With mBEEF, we obtain for NbWMo2 in Fm-3m a formation energy of -0.12 eV/atom.
With SCAN0, we obtain for CsKGe2Sb2 in P3m1 a computed band gap of 1.19 eV.
With r²SCAN, we obtain for Ni3ZnAl2 in P4/mmm a volume of 11.7 Å³/atom.
Calculations on brannerite-type zinc metavanadate (-1.5% biaxial strain parallel to (010)) with PBEsol yield a hole mass (harmonic mean over directions) of 1.175 m_e, an energy relative to the unstrained cell of 2.355 meV/atom and a mean in-plane stress, positive in tension of -2.195 GPa.
With DD-r2SCANH, we obtain for C4H8N10O8 in P-1 (+1.5% biaxial strain parallel to (001)) a computed smallest direct gap of 5.472 eV.
With HSE06, we obtain for InSnO3 in P-31m a computed smallest direct gap of 2.440 eV and a median energy of the optical transitions of 7.732 eV.
With HSE06, we obtain for ordered MgSe0.5Te0.5 in Cm (P3m1 ordering) a volume of 29.8 Å³/atom.
Calculations on LaPdCuZn in R3m with HSE06 yield a formation energy of -0.57 eV/atom.
Calculations on La3SnN2 in I4/mmm (P = 2 GPa) with AM05 yield a density of states within about 0.2 eV of the Fermi level of 0.544 states/eV per atom.
Calculations on W2Mo2CrC5 in Amm2 (-3% biaxial strain parallel to (001)) with r²SCAN (remark: doubtful) yield an energy relative to the unstrained cell of 50.36 meV/atom.
Calculations on TiNiGe in P-62m (P = 10 GPa) with N12 yield a density of states within about 0.2 eV of the Fermi level of 0.622 states/eV per atom.
Calculations on In2Al6Sb5As3 in P3m1 with TASK yield a median energy of the optical transitions of 4.878 eV.